Simulation summary

1. Ni-Al compound Ni2Al9 in No. 14, Al-site Hg (HgAl) (site 5 of 5), substitution level 1/36: MS1 (remark: doubtful: it includes the strain energy of another functional's geometry) substitution energy 0.55 eV
2. tantalum niobium titanium carbide (TaNb4Ti2C7) in No. 166: HSE density of states within about 0.4 eV of the Fermi level 0.252 states/eV per atom
3. Co-Ni-Cu compound Co2NiCu2 in No. 107, (1 1 0) facet, film thickness 3.5 Å: GGA-PBEsol work function 4.88 eV
4. TiMoAl6 in P4/mmm, neutral N interstitial, 32-atom cell: r²SCAN density of states within about 0.4 eV of the Fermi level 0.285 states/eV per atom
5. bixbyite indium oxide in No. 206, In-site Fe (FeIn) (site 1 of 2), substitution level 1/16: vdW-DF2 net spin moment of the cell 5 μB, largest spin moment on one atom 4.061 μB
6. zinc orthotitanate (Zn2TiO4) in No. 74: mBEEF calculated widest gap near the Fermi level 1.961 eV, calculated gap between filled and empty levels 1.961 eV [experiment: Zn2TiO4 (cubic inverse spinel, Fd-3m): optical gap 3.56 eV (direct Tauc plot, phase assigned within multiphase powder, diffuse reflectance Tauc plot)]
7. Ta-W compound Ta3W5 in No. 229, neutral W monovacancy (VW) (next to 6 Ta and 2 W), 32-atom simulation cell: GGA-PBEsol density of states within about 0.4 eV of the Fermi level 0.628 states/eV per atom
8. titanium chromium arsenide (TiCrAs) in No. 189, neutral As-on-Ti antisite defect (AsTi), 27-atom simulation cell, with respect to the elemental phases: SOGGA (remark: doubtful: it includes the strain energy of another functional's geometry) formation energy 3.35 eV
9. Mn2SnS4 in Cmmm, Br substituting for S (5-fold site), 1 in 16: BLYP (remark: doubtful) net spin moment of the cell 0.000 μB, largest spin moment on one atom 4.314 μB
10. Ba-Sr-Zn-Sn compound BaSrZn2Sn2 in No. 164: r²SCAN formation energy -0.63 eV per atom
11. hexagonal YGaO3 in P63cm, S substituting for O (site 3 of 4), 1 in 18: HSE (remark: doubtful) substitution energy 3.46 eV
12. Ba-Pt-Pd compound Ba4PtPd2 in No. 122, neutral Pd monovacancy (VPd), 28-atom simulation cell: GGA-PBEsol density of states within about 0.4 eV of the Fermi level 0.560 states/eV per atom
13. Ga2In2S3Se3 (1 0 0) surface in No. 5, film thickness 9.5 Å: GGA-PBEsol calculated band gap 0.78 eV
14. full-Heusler SnCo2Mn, Co-site Rh (RhCo), substitution level 1/16: r²SCAN substitution energy -0.86 eV
15. MnTiF6 in Fm-3m, (001) surface, 4.0 Å film: HISS (remark: doubtful: it includes the strain energy of another functional's geometry) surface energy 0.36 J/m²
16. Ag-Cu compound Ag3Cu4 in No. 8: r²SCAN volume 14.0 Å³ per atom
17. Ag2SnS2Se in Cmc21, (100) surface, 12.2 Å film: DFT-LDA electron affinity 4.72 eV
18. Nb2AsP in C2, Ta substituting for Nb (site 5 of 5), 1 in 16: optB86b-vdW (remark: doubtful: it includes the strain energy of another functional's geometry) substitution energy 0.22 eV
19. CaPd4Al6 in P-6m2, Pt substituting for Pd (9-fold site), 1 in 12: mBEEF density of states within about 0.4 eV of the Fermi level 0.337 states/eV per atom
20. La-Pd-Al compound La2PdAl6 in No. 164, (10-10) facet, film thickness 5.2 Å: r2SCAN+SOC work function 2.60 eV
21. Al6P5Sb in P3m1: r²SCAN formation energy -0.61 eV per atom
22. barium gold phosphide (Ba2AuP) in No. 225, (1 1 0) facet, film thickness 13.8 Å: HSE mean distance to the nearest neighbour 3.330 Å, distance between the film's outermost nuclei 11.36 Å, shortest distance between two atoms 3.247 Å
23. La4Br5Cl in No. 12, neutral Br monovacancy (VBr) (site 2 of 3), 30-atom simulation cell: GGA-PBEsol density of states within about 0.4 eV of the Fermi level 0.612 states/eV per atom
24. Ba-Bi compound BaBi3 in No. 221: r²SCAN volume 34.1 Å³ per atom